Calculated properties

Task: estimate the MACE-MPA-0 (machine-learned potential) result for a CaKCO3F(11-20) slab in P-6m2, no. 187 (5.1 Å film).
Answer: surface energy per unit area 0.45 J/m²

Q: What does RPBE give for a fcc lanthanum(0 0 1) slab in Fm-3m, no. 225 (10.3 Å film) (remark: doubtful: it includes the strain energy of another functional's geometry)?
A: The surface energy per unit area is 0.62 J/m².

Task: estimate the DFT (LDA) result for the (1 0 0) surface of ZrO2 (zirconia) in P4_2/nmc, no. 137 (7.2 Å film) (remark: doubtful: it includes the strain energy of another functional's geometry).
Answer: surface energy per unit area 1.35 J/m²
Experiment gives ZrO2 (tetragonal, P42/nmc) a mean surface energy of 0.9 J/m² (nanostructure, surface enthalpy, nanocrystalline samples, area from XRD crystallite size, oxide melt solution calorimetry).

Q: What does DFT (LDA) give for a NiFeB2(0 1 0) slab in P2_1/m, no. 11 (7.5 Å film) (remark: doubtful: it includes the strain energy of another functional's geometry)?
A: The surface energy per unit area is 3.55 J/m².

Task: estimate the optB86b-vdW result for a NiFe3(0 1 0) slab in Cmmm, no. 65 (7.8 Å film) (remark: doubtful: it includes the strain energy of another functional's geometry).
Answer: surface energy per unit area 2.63 J/m²

Q: What does DFT-PBEsol give for a NiRuSi2(0 0 1) slab in P2_1, no. 4 (4.6 Å film)?
A: The surface energy per unit area is 2.09 J/m².

Q: What does DFT (LDA) give for the (0001) surface of hcp Y in P63/mmc (16.7 Å film) (remark: doubtful: it includes the strain energy of another functional's geometry)?
A: The surface energy per unit area is 1.24 J/m².

Q: What does revPBE+U give for the (1 1 0) surface of gallite (copper gallium sulfide) (5.7 Å film) (remark: doubtful: it includes the strain energy of another functional's geometry)?
A: The surface energy per unit area is 0.33 J/m².

Task: estimate the revPBE result for a ZnCu4(1 1 0) slab in I4/m, no. 87 (8.2 Å film) (remark: doubtful: it includes the strain energy of another functional's geometry).
Answer: surface energy per unit area 1.80 J/m²

Task: estimate the PET-OMat-S (machine-learned potential) result for an ordered Hf0.2Ti0.8N(0 0 1) slab in I4/m, no. 87 (6.5 Å film).
Answer: surface energy per unit area 1.09 J/m²

Q: What does DFT-PBEsol give for a Sr3As4(0 1 0) slab in Fdd2, no. 43 (13.3 Å film)?
A: The surface energy per unit area is 0.55 J/m².

Q: What does PBE+D3(BJ) give for the (010) surface of BaSeS in Cc (4.8 Å film) (remark: doubtful: it includes the strain energy of another functional's geometry)?
A: The surface energy per unit area is 0.60 J/m².